Simulation summary

Task: estimate the ωB97M-V/C-PCM//B3LYP-D4 result for the hydrolytic cleavage by H₃O⁺(aq) of the Si–O bond in Si(NH₂)₃-OSiH₃ (a molecular model of SiO_xN_y) (3 added explicit waters, c(etchant) = 1 mol/L, associative path instead of the lowest path located) (remark: this method missed its lab check).
Answer: activation free energy at 25 °C (largest rise from the reactants or any earlier minimum) 110.7 kJ mol⁻¹

Q: What does PBE0-D3(BJ)/SMD//B3LYP-D4 give for aqueous-phase Si–N bond breaking by HF in silicon nitride modeled by the Si(NHSiH₃)₂(NH₂)-NHSiH₃ cluster (3 added explicit waters, c(etchant) = 1 mol/L, associative path instead of the lowest path located) (remark: this method missed its lab check; ωB97M-V's Si-N barriers are far below those from measured etch rates)?
A: The activation free energy at 25 °C (largest rise from the reactants or any earlier minimum) is 64.9 kJ mol⁻¹.

Q: What does ωB97M-V/SMD//B3LYP-D4 give for the breaking of the Si-Si bond by HF in aqueous solution (SiGe modeled as the cluster Si(GeH₃)₂(OH)-SiH₃) (3 added explicit waters, c(etchant) = 1 mol/L, associative path instead of the lowest path located) (remark: this method missed its lab check)?
A: The activation free energy at 25 °C (largest rise from the reactants or any earlier minimum) is 95.2 kJ mol⁻¹.

Task: estimate the ωB97M-V/C-PCM//B3LYP-D4 result for the aqueous cleavage of the Si-O bond of Si(CH3)(OH)2-OSi(OH)3 (a cluster model of a low-k organosilicate) by HF2⁻ (3 further explicit waters, etchant at 1 mol/L, an alternative to the lowest path found, associative path) (remark: this method missed its lab check).
Answer: activation free energy at 25 °C (largest rise from the reactants or any earlier minimum) 50.8 kJ mol⁻¹

Q: What does PBE0-D3(BJ)/SMD//B3LYP-D4 give for Si-O scission by HO₂⁻(aq) (no O-O scission in the anion, SiO₂ modeled as the cluster SiF₃-OSi(OH)₃) (3 added explicit waters, c(etchant) = 1 mol/L, associative path instead of the lowest path located) (remark: this method missed its lab check; the vibrations don't confirm a saddle)?
A: The activation free energy at 25 °C (largest rise from the reactants or any earlier minimum) is 59.4 kJ mol⁻¹.

Q: What does ωB97M-V/C-PCM//B3LYP-D4 give for the aqueous reaction Si(CH₃)₃-OSiH₃ + H2O (Si–O cleavage, low-k organosilicate cluster model) (microsolvated by 3 additional waters, in pure water, direct adduct-free channel) (remark: this method missed its lab check)?
A: The activation free energy at 25 °C (largest rise from the reactants or any earlier minimum) is 162.3 kJ mol⁻¹ and the log10(k_Eyring/s⁻¹) per bond at 25 °C in pure water is -15.6.

Task: estimate the ωB97M-V/C-PCM//B3LYP-D4 result for the aqueous cleavage of the Si-N bond of Si(NH2)2F-NHSiH3 (a cluster model of silicon nitride) by H3PO4 (4 further explicit waters, etchant at 1 mol/L, associative path) (remark: this method missed its lab check; probably overstates the barrier, as another protonated group would leave first; ωB97M-V's Si-N barriers are far below those from measured etch rates).
Answer: activation free energy at 25 °C (largest rise from the reactants or any earlier minimum) 40.1 kJ mol⁻¹ and log₁₀(k_TST/s⁻¹) per bond (25 °C, [etchant] = 1 M) 5.8

Task: estimate the ωB97M-V/SMD//B3LYP-D4 result for the oxidation of the In–As bond in In(OH)₂(H₂O)-AsH₂ (a cluster model of InAs) by aqueous H₂O₂ in the presence of H₃O⁺ (nonconcerted oxidation, 3 additional explicit H₂O, 1 M preformed etchant complex) (remark: this method missed its lab check; B3LYP-D4 and ωB97M-V disagree, so the saddle may be misplaced; probably too high, as this functional overestimates saddles with a long O-O bond; the metal has fewer neighbors than in many solids, so may react far more easily than its film; the metal may hold too few waters; ωB97M-V's barriers on metals are below measured ones).
Answer: largest free energy barrier at 25 °C measured from the reactants or any preceding on- or off-pathway minimum 127.5 kJ mol⁻¹ and lg(k/s⁻¹) per bond from Eyring theory at 25 °C and c(preassociated etchant) = 1 mol/L -9.6